| formula | space group | system | functional | remark | Hf-rich activation energy for diffusion via equilibrium vacancies [eV] | C-rich activation energy for diffusion via equilibrium vacancies [eV] |
|---|---|---|---|---|---|---|
| HfC | Fm-3m | Re migration by the vacancy mechanism, on Hf's site, paired with a vacancy of Hf, rich limits set by the pure elements or spontaneous vacancies, ignoring other compounds | r²SCAN | this method missed its lab check; a lower path may be missing; diffusion in real samples may be far faster | 12.61 | 11.17 |